{"formula": "otherwise H-terminated Si(001)-(2×1)", "case": "reaction AlCl3(g) → AlCl2* + Cl* (dissociative adsorption) at the two atoms of one dimer (bare Si and bare Si), 2.36 nm² cell", "xc": "r²SCAN+rVV10", "length of the new aluminum–silicon bond in the reaction product [Å]": 2.41, "length of the new chlorine–silicon bond in the reaction product [Å]": 2.09}
{"formula": "Si0.5Ge0.5 (100) (2x1, H termination, 1 H/dimer atom)", "case": "reaction Si-H* + AlMe3 → Si-AlMe2* + CH4 (ligand exchange on a hydrogen-ended surface), 1.22 nm² cell", "xc": "r²SCAN+rVV10", "remark": "one random arrangement of the alloy", "r(Al-Si), bond formed, in the product geometry [Å]": 2.45}